- MgMoN2 (space group P63/mmc): DFT (PBEsol) lowest optical phonon frequency at Γ (imaginary shown as negative) 122.5 cm-1, directionally averaged lattice thermal conductivity κL at 300 K 54.44 W/(m·K), κL (⊥ c, 300 K) 67.31 W/(m·K), lattice thermal conductivity κL along c at 300 K 28.69 W/(m·K), orientation-averaged phonon thermal conductivity at 300 K for isotopically pure material 66.73 W/(m·K)
- Nb2RuCu (space group I4/mmm): r2SCAN meta-GGA lowest optical phonon frequency at Γ (imaginary shown as negative) 150.9 cm-1
- GaAl2As3 (space group P3m1): DFT (PBEsol) lowest optical phonon frequency at Γ (imaginary shown as negative) 59.69 cm-1, directionally averaged lattice thermal conductivity κL at 300 K 38.37 W/(m·K), κL (⊥ c, 300 K) 41.35 W/(m·K), lattice thermal conductivity κL along c at 300 K 32.41 W/(m·K), orientation-averaged phonon thermal conductivity at 300 K for isotopically pure material 38.72 W/(m·K)
- trigonal Al2 Ga1 N1 P2 (space group P3m1): DFT (PBEsol) lowest optical phonon frequency at Γ (imaginary shown as negative) 79.82 cm-1